Simulation summary

At the r2SCAN + SOC level, p-type transport in magnesium chromate(VI) [No. 12] (remark: The holes are so heavy that they may hop rather than move in bands, which the calculation assumes) shows a S at carrier concentration 1e+18 cm⁻³ and T = 900 K of 836 uV/K, a S at carrier concentration 1e+19 cm⁻³ and T = 900 K of 638 uV/K, a S at carrier concentration 1e+20 cm⁻³ and T = 900 K of 440 uV/K and a S at carrier concentration 1e+21 cm⁻³ and T = 900 K of 241 uV/K.